First-principles data

Within r2SCAN+rVV10, lone zirconium atom on a free-standing one-layer 1T-SnS2 membrane with two S vacancies, one in each face and as near each other as possible (at the top of the penetration barrier) is found to have a distortion energy of the sheet of 3.42 eV.
Within r2SCAN+rVV10, lone scandium atom on a free-standing one-layer 1T-TiS2 membrane with two S vacancies, one in each face and as near each other as possible (at the top of the penetration barrier) is found to have a distortion energy of the sheet of 2.81 eV.
one Mn atom on free-standing pristine monolayer 1H-WSe2, at 2% biaxial tension (at the top of the penetration barrier) was studied in r2SCAN+rVV10, where its distortion energy of the sheet equals 2.92 eV.
a single In atom on unsupported pristine monolayer hexagonal BN at 4% equibiaxial tensile strain (at the top of the penetration barrier) was studied in r2SCAN+rVV10, where its distortion energy of the sheet equals 11.76 eV.